DFT results

r2SCAN+rVV10 gives ordered Hg0.5Cd0.25Zn0.25Te (space group I-42m) a formation energy of -0.34 eV per atom. r²SCAN predicts that B2HfO5 (space group P1) has a formation energy of -2.95 eV per atom. r2SCAN+rVV10 gives H3NO4 (space group Pna21) a formation energy of -0.74 eV per atom. r²SCAN gives Ca4GaSe3 (space group Cmcm) a formation energy of -1.86 eV per atom. r²SCAN gives BBeRuY (space group Pna21) a formation energy of -0.49 eV per atom. r²SCAN gives KNbO2 (space group P63/mmc) a formation energy of -2.33 eV per atom. r2SCAN+rVV10 predicts that C3Lu4 (space group I-43d) has a formation energy of -0.54 eV per atom. HSE06+D3 gives BS (space group R3m) a formation energy of -0.50 eV per atom. HSE06 gives delafossite AlAuO2 (space group R-3m) a formation energy of -1.93 eV per atom. r²SCAN gives Al11KO17 (space group P63/mmc) a formation energy of -3.25 eV per atom. r2SCAN+U predicts that Cr5O12 (space group P213) has a formation energy of -1.83 eV per atom. Measurements on Cr5O12 (Pbcn) find a formation enthalpy of -2935.1 kJ/mol (298 K). r²SCAN gives NZr2 (space group P42/mnm) a formation energy of -1.38 eV per atom. r²SCAN predicts that PdZn3 (space group I4/mmm) has a formation energy of -0.38 eV per atom. r²SCAN predicts that SrIn2O4 (space group Cmcm) has a formation energy of -2.20 eV per atom. r²SCAN gives As2BiCs5Si (space group Pnma) a formation energy of -0.56 eV per atom. r²SCAN gives Bi2MgPdRh2 (space group Cmmm) a formation energy of -0.19 eV per atom. r²SCAN predicts that Ba3LaMo2O12V2 (space group Pn-3m) has a formation energy of -2.88 eV per atom. r2SCANh gives Cs2GaLuO4 (space group I-4) a formation energy of -2.43 eV per atom. HSE06 predicts that Ge2N7NbThZr (space group Cmm2) has a formation energy of -0.80 eV per atom. r²SCAN predicts that GeLi (space group P2/m) has a formation energy of -0.25 eV per atom. r2SCAN+rVV10 predicts that O8Sr11 (space group R-3m) has a formation energy of -2.49 eV per atom. r2SCAN+rVV10 gives Mg4HgZn3Te8 (space group P-4) a formation energy of -0.72 eV per atom. r²SCAN gives Mn2Fe3Ga3 (space group Pmmm) a formation energy of -0.13 eV per atom. r2SCAN0 gives Ge4O9Rb2 (space group P63/m) a formation energy of -1.93 eV per atom. r²SCAN predicts that NbSc (space group Pm-3m) has a formation energy of 0.28 eV per atom. r²SCAN predicts that Cs8HgIn10 (space group P4/nnc) has a formation energy of -0.25 eV per atom. r²SCAN gives Ti5CuBi3 (space group P63/mcm) a formation energy of -0.22 eV per atom. r2SCAN+rVV10 gives AgAsCuP3 (space group P-1) a formation energy of -0.07 eV per atom. HSE06 predicts that MgHgSi2P4 (space group I-4) has a formation energy of -0.33 eV per atom. r2SCAN+rVV10 gives Cu2Ge5P8Zn (space group P-4) a formation energy of -0.16 eV per atom. PBEsol predicts that C2MoSc (space group R-3m) has a formation energy of -0.43 eV per atom. PBEsol predicts that CaO8Ta2Th (space group C2) has a formation energy of -3.27 eV per atom.